Compound & System & Theory & Remark & Result \\
\hline
amorphous InGaZnO4 (cooled at 270 K/ps) & O atom (bonded to 3 Ga at 1.89 to 2.03 Å), defect-free, quenched sample 1 & LAK on r2SCAN geometries & such values missed their lab check; a learned potential made the glass & nuclear quadrupole coupling constant C_Q of ¹⁷O -4.00 MHz \\
Sc-doped wurtzite AlN with Sc on 25% of cation sites, filling adjacent (0001) planes one after another & no applied stress or strain, Al$_{36}$Sc$_{12}$N$_{48}$ cell, mono-domain & GGA-PBEsol & - & piezoelectric stress coefficient e$_{33}$ 1.52 C/m²; piezoelectric stress coefficient e$_{31}$ -0.52 C/m²; piezoelectric stress coefficient e$_{15}$ -0.43 C/m²; substrate-clamped piezoelectric coefficient (e$_{31}$,f) -1.16 C/m² \\